Within DFT-PBEsol, the band of the umbrella of CH3 bonded to Si (5 modes per cell) at the reacting site after the step O-H* + SiMe3(NMe2) → O-SiMe3* + HNMe2 on α-cristobalite SiO2(101) with 2.4 OSiMe3 and 2.4 OH per nm² (1.6 nm² cell) (remark: not checked against measurements; one of several forms of this termination; the product may have lower forms) is found to have an infrared band strength per cell for out-of-plane polarisation of 23 km/mol.